DFT results

La$_2$Np$_2$O$_9$ (P-1, no. 2) was studied in r2SCAN+U, where its formation energy equals -3.3 eV/atom.

Hf$_2$RhAl$_3$ (P6$_3$/mmc, no. 194) was studied in r²SCAN, where its formation energy equals -0.7 eV/atom.